DFT results

## InP (F-43m), recoiling P atom, bonded to 4 In, 144-atom cell at 0 K, kicked along [0.17 -1 0.01], 48° from pointing at a bonded neighbour, on a line that passes 1.7 Å from the In atom 4.6 Å ahead, one trajectory after a recoil of 15.7 eV
r2SCAN molecular dynamics results
time of the highest potential energy: 139.8 fs
distance of the struck atom from its site (at the highest potential energy): 6.02 Å
closest In-In approach in the cell: 2.67 Å
closest In-P approach in the cell: 1.96 Å
closest P-P approach in the cell: 1.84 Å

## GaP (F$\bar{4}$3m), struck Ga lattice atom, bonded to 4 P, 144-atom cell at 0 K, kicked about 3° off [110], 38° from pointing at a bonded neighbour, on a line that passes 0.2 Å from the Ga atom 3.9 Å ahead, one trajectory after a recoil of 14.3 eV
r2SCAN molecular dynamics results
time of the highest potential energy: 205.9 fs
distance of the struck atom from its site (at the highest potential energy): 3.69 Å
closest Ga-Ga approach in the cell: 2.06 Å
closest Ga-P approach in the cell: 1.89 Å
closest P-P approach in the cell: 2.80 Å